Computed values

Crystal & System & Theory & Remark & Result \\
\hline
interstitial H in amorphous In-Al-Zn oxide (In:Al:Zn = 3:1:2) & 154-atom sample no. 5, Fermi level at the conduction band minimum, against ½H2 & DFT (r2SCAN) & a learned potential made the glass; not checked against measurements; the trap may ionise in a larger cell & formation energy at the most stable site (charge -1, as a hydroxyl beside two trapped electrons) 0.46 eV \\
interstitial hydrogen in amorphous indium tungsten oxide (In:W = 14:1) & simulation cell of 156 atoms, sample ID 4, Fermi level at the conduction band bottom, energies vs. ½H₂ & HSE06 (relaxed in HSE06) & a learned potential made the glass; not checked against measurements & formation energy at the most stable site (charge +1) -1.45 eV; formation energy at the most stable site (charge -1, counting only the hydride at -1) 0.77 eV \\